DFT results

compound, space group, case, method, remark, result
Co₂NiAl, P4/mmm, -, DFT-r2SCAN, -, net magnetic moment 0.79 μB/atom
pyrite-type GeN2, Pa-3, -1% biaxial strain in the (001) plane, DFT-r2SCAN, -, volume 8.4 Å³/atom
CsTlIn2Cl4, P2/m, -, DFT-HSE06, -, theoretical band gap 2.90 eV
TaNi2, Fd-3m, -, DFT-r2SCAN, -, theoretical band gap 0.00 eV
chalcopyrite CdGeAs₂, -, -3.6% isotropic strain within the (100) plane, PET-OMat-S (machine-learned potential), -, volume 25.4 Å³/atom
In₂SnC, P6₃/mmc, -, MACE-MPA-0 (machine-learned potential), -, volume 21.0 Å³/atom
Ag₂B₂S₃Se, C2, "C2 ordering, 54% unlike pairs", PET-OMat-S+D3(BJ) (machine-learned potential), doubtful: a label or description may not fit the structure that was computed, energy relative to the C2 order with 46% unlike pairs 0.077 meV/atom
ZnInGaSe₃Te, P1, uniaxial strain ε = -1.2% along [100], revM06, -, theoretical smallest direct gap 3.420 eV
NbTa₅Mo₆, Immm, "+1.8% shear, axes [001] and [010]", SevenNet-0 (machine-learned potential), -, energy relative to the unstrained cell 0.656 meV/atom; shear stress 0.693 GPa
C₂N₄O₄S₃, C2/c, -2% isotropic strain within the (001) plane, rVV10, -, "energy relative to the unstrained cell 1.265 meV/atom; mean in-plane stress, positive in tension -0.725 GPa"
LaAuGa₆, P4/mmm, +1.5% isotropic strain within the (001) plane, PET-OMAD-S (machine-learned potential), -, "energy relative to the unstrained cell 2.528 meV/atom; mean in-plane stress, positive in tension 1.403 GPa"
NbSi, Amm2, -, DFT-PBEsol, -, formation energy -0.43 eV/atom